Within r2SCAN meta-GGA, an O atom (neighbours Ga at 1.86 Å (which has 3 O), In at 2.09 Å (6 O), In at 2.29 Å (5 O), In at 2.37 Å (6 O); 2.78 Å from the defect) at an O vacancy (charge +1; the missing O was bonded to 1 In and 2 Ga; nearest metals Ga at 1.8 Å, Ga at 2.1 Å, In at 2.3 Å, In at 3.1 Å and In at 3.5 Å) in amorphous In-Ga mixed oxide with a molar In-to-Ga ratio of 2:1 (remark: not checked against measurements; a learned potential made the glass; it may ionize in a larger cell; this form is never the stable one in HSE06) is found to have an A_iso(¹⁷O) of -48.2 MHz, a smallest-magnitude principal component of the oxygen-17 hyperfine interaction of -36.9 MHz, a ¹⁷O hyperfine tensor eigenvalue of second-largest magnitude of -37.2 MHz and a largest-magnitude ¹⁷O A-tensor principal component of -70.4 MHz.